compound & symmetry & case & functional & remark & M$_{tot}$ per cell [μ_B] & maximum local spin moment [μ_B] \\
\hline
chalcopyrite AgInS$_{2}$ & I$\bar{4}$2d & indium-site titanium, 1 in every 10 substituted & r²SCAN & - & 0.995 & 0.757 \\
LiH$_{3}$O$_{2}$ & C2/m & oxygen-site phosphorus (3-fold site), 1 in every 16 substituted & mBEEF & - & 1 & 0.381 \\
Ba$_{3}$MoO$_{6}$ & R$\bar{3}$ & molybdenum-site niobium (site 2 of 2), 1 in every 4 substituted & r²SCAN & - & 1 & 0.114 \\
GaAlAs2 & P3m1 & neutral Ga vacancy (site 1 of 3), 48-atom cell & r²SCAN & doubtful: the moment doesn't fit the electron count, so bands are partly filled on this k-mesh & 1.11 & 0.259 \\
BiAlO$_{3}$ & P4mm & aluminum-site titanium, 1 in every 8 substituted & r²SCAN & doubtful: the moment doesn't fit the electron count, so bands are partly filled on this k-mesh & 0.741 & 0.491 \\
bronze-phase TiO$_{2}$ & - & titanium-site vanadium (5-fold site), 1 in every 12 substituted & r2SCAN+rVV10 & - & 1 & 0.743 \\
NaZr$_{2}$VF$_{11}$ & C2/m & fluorine-site sulfur (site 4 of 5), 1 in every 22 substituted & PBEsol & - & 5 & 1.965 \\
pseudo-hollandite TlCr$_{5}$Se$_{8}$ & - & neutral antisite selenium on the chromium sublattice (site 1 of 3), 28-atom simulation cell & SCAN+rVV10 & - & 28 & 3.206 \\
LiRuF$_{6}$ & P312 & neutral lithium self-interstitial, 24-atom simulation cell & PBEsol & - & 8 & 1.887 \\
Ag$_{2}$CdGeS$_{4}$ & Pmn2$_{1}$ & silver-site iron, 1 in every 8 substituted & r²SCAN & - & 3.074 & 2.912 \\
K$_{2}$LiGaF$_{6}$ & Fm$\bar{3}$m & potassium-site strontium, 1 in every 6 substituted & r²SCAN & - & 1 & 0.323 \\
hexagonal Gd2O3 & P-3m1 & Na substituting for Gd, 25% Na & PBEsol+U & - & 19 & 6.860 \\
3R-CuGaO$_{2}$ & - & copper-site manganese, doped with 14.3% manganese & r2SCAN+rVV10 & - & 4.074 & 3.610 \\
Hf$_{2}$TiGeO$_{8}$ & Pmmm & titanium-site niobium, 1 in every 4 substituted & PBEsol & doubtful & 0.471 & 0.082 \\
Na$_{2}$LiRhCl$_{6}$ & R3 & neutral rhodium self-interstitial, 30-atom simulation cell & BEEF-vdW & - & 1 & 1.406 \\
SrCa3O4 & Pm-3m & Ag substituting for Sr, 1 in 4 & r²SCAN & - & 1 & 0.347 \\